{"formula": "MgSnTe₂", "sg": "No. 156", "xc": "r2SCAN+rVV10", "rms displacement along one axis at 298 K (Mg) [Å]": 0.138, "rms displacement along one axis at 298 K (Sn) [Å]": 0.142, "rms displacement along one axis at 298 K (Te) [Å]": 0.130}
{"formula": "La₂HfN₂Se₂", "sg": "No. 139", "case": "holes", "xc": "HSE06+SOC", "Seebeck coefficient at 900 K (doping 1e+18 per cm³) [μV/K]": 581, "Seebeck coefficient at 900 K (doping 1e+19 per cm³) [μV/K]": 385, "Seebeck coefficient at 900 K (doping 1e+20 per cm³) [μV/K]": 206, "Seebeck coefficient at 900 K (doping 1e+21 per cm³) [μV/K]": 77}
{"formula": "Li2SeO4·H2O", "sg": "P21", "xc": "r²SCAN", "isochoric specific heat at 298 K [J/(g K)]": 0.905}
{"formula": "KBa₄Sb₃O", "sg": "No. 140", "xc": "r2SCAN+SOC", "remark": "The undoped crystal's own electrons and holes change the coefficient by 10 μV/K or more up to 10¹⁸ per cm³ at 900 K, and the second set's often at heavier doping and lower temperature too. Those values hang on the gap, and on giving electrons and holes the same relaxation time. r2SCAN usually makes a gap too narrow. HSE06 gives these bands a gap of 1.59 eV", "undoped conductivity over relaxation time (600 K) [×10¹⁸ per Ω m s]": 0.00013, "undoped conductivity over relaxation time (900 K) [×10¹⁸ per Ω m s]": 0.011}